First-principles data

With GGA-PBE, we obtain for ordered Sc0.75Al0.25N [No. 12] a unit-cell parameter a of 10.34 Å, a unit-cell parameter b of 3.123 Å, a cell parameter along the c axis of 5.434 Å, a calculated density of 4.179 g cm⁻³, an average distance from each atom to its closest neighbor of 2.177 Å and a β (conventional cell) of 99.52 deg.